First-principles data

ZnCdTe2 (space group R3m), Ag substituting for Zn, 1 in 7 by r2SCAN meta-GGA (remark: doubtful) → substitutional energy 1.3 eV
rhombohedral Zn2GeO4 (space group R-3), In incorporated on the Zn sublattice (InZn) (site 1 of 2), site fraction 1/12 by optB88-vdW (remark: doubtful: it includes the strain energy of another functional's geometry) → substitutional energy 1.3 eV
orthorhombic indium gallium aluminum phosphide InGaAl2P4 (space group P2221), Si incorporated on the P sublattice (SiP) (next to 4 Al), site fraction 1/16 by r2SCAN meta-GGA → substitutional energy 2.8 eV
orthorhombic strontium lanthanum titanium oxide SrLa3Ti4O12 (space group Pmm2), Cl incorporated on the O sublattice (ClO) (site 2 of 6), site fraction 1/24 by mBEEF (remark: doubtful: it includes the strain energy of another functional's geometry) → substitutional energy 5.3 eV
Zr4NiC3 (space group P63/mmc), Cl substituting for C (site 1 of 2), 1 in 18 by DFT (PBEsol) → substitutional energy 0.1 eV
Ru2FeAl (space group R-3m), Au substituting for Ru, 1 in 16 by r2SCAN meta-GGA (remark: doubtful: it includes the strain energy of another functional's geometry) → substitutional energy 0.5 eV
tetragonal intermetallic NbAgIn2 (space group P4/mmm), Mg incorporated on the Ag sublattice (MgAg), site fraction 1/8 by HSE06 hybrid DFT (remark: doubtful: it includes the strain energy of another functional's geometry) → substitutional energy 0.0 eV
Sr2RuAlO6 (space group Fm-3m), Ba substituting for Sr, 1 in 8 by DFT (PBEsol) (remark: not the ground state) → substitutional energy 0.3 eV
monoclinic intermetallic La3Ir7Rh2 (space group C2/m), Co incorporated on the Rh sublattice (CoRh), site fraction 1/6 by r2SCAN meta-GGA → substitutional energy 0.4 eV
cubic cesium molybdenum bromide Cs2MoBr6 (space group Fm-3m), Al incorporated on the Mo sublattice (AlMo), site fraction 1/4 by DFT (PBEsol) → substitutional energy -1.9 eV
rhombohedral potassium lead mercury chloride K2PbHgCl6 (space group R3), Sr incorporated on the K sublattice (SrK) (site 2 of 2), site fraction 1/6 by PET-OMat-S (machine-learned potential) → substitutional energy -1.9 eV
cubic intermetallic ZrFeZn4 (space group F-43m), Ni incorporated on the Fe sublattice (NiFe), site fraction 1/4 by optPBE-vdW → substitutional energy 0.3 eV